Computed values

| Crystal | Space group | Method | Band centre from the valence band top (filled shells, S 3p) [eV] |
|---|---|---|---|
| tetragonal InRbS2 | I4/mcm | r2SCAN+rVV10 | -1.44 |
| cubic HfAg3CsS4 | P-43m | r2SCAN+rVV10 | -2.51 |